formula, symmetry, system, functional, remark, isotropic component of the aluminum-27 hyperfine interaction [MHz], ²⁷Al dipolar hyperfine coupling b (A∥ = a_iso + 2b) [MHz]
theta-Al2O3, C2/m, "Mg on Al's site next to interstitial H, charge +1, spin 1/2, on the Al site with 6 O at a mean 1.93 Å, about C1 symmetry, nucleus: Al with 6 O at 1.87 to 1.98 Å, 1.98 Å from the atom with the most spin", r²SCAN on HSE06 geometries, "HSE06, which gave the structure, may spread the hole too far; the isotropic part lacks core polarization", -13.4, 0.62
aluminum nitride, -, "C(N)-Be(Al), charge +1, spin 1/2, about Cs symmetry, nucleus: Al with 3 N at 1.85 to 1.91 Å and 1 C at 2.23 Å, 2.23 Å from the atom with the most spin, mean of 2 alike", DFT-HSE06, this charge is never the stable one; the isotropic part lacks core polarization, 55.6, 10.3